First-principles data

According to PET-OMAD-S (machine-learned potential), Ta2CrIr (P4/mmm) ((001) in-plane biaxial strain of -2.4%) has a softest optical mode frequency at q = 0 (negative if unstable) of 105.7 cm⁻¹.

According to DFT (r2SCAN), ordered AlSnSe1.5S0.5 (Fmm2) (uniaxially strained by -4.5% along [010], zero transverse strain) has a calculated VBM–CBM gap of 0.00 eV.

According to PET-OMat-S (machine-learned potential), V2W3CN4 (P3m1) has a softest optical mode frequency at q = 0 (negative if unstable) of 76.21 cm⁻¹.

At the DFT-LDA level, TiCoBi (F-43m) shows an atomic volume of 17.1 Å³/atom.